DFT results

[r2SCAN+rVV10] Al1 O1 Sc3 (#221): D(E) averaged from about 0.2 eV below to about 0.2 eV above E_F = 0.662 states/eV per atom